1. PtNiGe [Pmmn, no. 59]: r²SCAN (remark: doubtful: it includes the strain energy of another functional's geometry) energy of formation -0.25 eV/atom